Crystal; Symmetry; Case; Method; Result
diamond cubic Si; -; (In_Si + Cr_i) complex, charge +1, spin 2, about Cs symmetry, nucleus: Si with 4 Si at 2.32 to 2.36 Å, 4.84 Å from the atom with the most spin, mean of 2 alike; DD-PBE0 on HSE06 geometries; atomic spin population (Voronoi partitioning) 0.012 electrons
monoclinic HfO2; -; (S_O + Cu_i) complex, charge +2, spin 1/2, on the O site with 3 Hf at a mean 2.08 Å, about C1 symmetry, nucleus: Cu with 3 O at 1.91 to 1.95 Å, 1 S at 2.25 Å and 2 Hf at 2.60 to 2.61 Å, part of the defect and with the most spin; PBEsol on HSE06 geometries; atomic spin population (Voronoi partitioning) 0.436 electrons
3C-SiC; F-43m, cubic; Au_Si, 3C polytype, charge -2, spin 1/2, about Cs symmetry, nucleus: Si with 4 C at 1.82 to 1.90 Å, 1.82 Å from the atom with the most spin; hybrid DFT (HSE06); "atomic spin population (Voronoi partitioning) 0.001 electrons; s-orbital spin population in the atom's PAW sphere -0.002 electrons; l = 1 component of the spin population in the atom's PAW sphere -0.004 electrons; d-projected spin magnetization within the atom's PAW sphere 0.005 electrons"